Q: What does HSEsol give for the (001) KHSe3 surface in P-1, no. 2 (slab thickness = 12.6 Å)?
A: The CBM depth below vacuum is 3.62 eV.

Task: estimate the DFT-LDA result for Ta5Ti2C7 in R-3m, no. 166.
Answer: average DOS within approximately ±0.4 eV of the Fermi level 0.306 states/eV per atom